[r²SCAN] monoclinic Ba₃Sr₅Si₁₆ in Pm: mean distance from Ba to its 9 nearest neighbours = 3.416 Å, mean distance from Sr to its 9 nearest neighbours = 3.397 Å
[PET-OMat-S (machine-learned potential)] hexagonal Y₂ZrAl₆ in P6/mmm: formation energy = -0.5 eV/atom
[GGA-PBEsol] trigonal TiMo₃C₂P₂ in P3m1: lowest optical phonon at the zone centre (negative if imaginary) = 104.7 cm⁻¹
[rVV10] hexagonal GST-147, +1.5% axial strain along [11-20] at fixed cross-section (remark: without LO-TO splitting): highest zone-center phonon = 156 cm-1
[r²SCAN] rhombohedral LuInS₂ in R3m: computed band gap = 1.0 eV
[vdW-DF2] orthorhombic WMoPt₂ in Pmmm: volume = 17 Å³/atom
[GGA-PBEsol] chalcostibite copper antimony disulfide, uniaxially strained by -1% along [001]: energy relative to the unstrained cell = 0.449 meV/atom, uniaxial stress, positive in tension = -0.725 GPa
[LDA] tetragonal IrRhSn₄ in P4/mmm: computed band gap = 0.0 eV